Calculated properties

DFT-r2SCAN predicts that Ag9Cu8Ga21O36 [P-3m1, No. 164] (remark: the magnetic order is undecided) has a largest local moment of 0.06 μ_B, a saturation magnetization of 0.00 T and an unsigned degree of spin polarisation at EF of 29 %.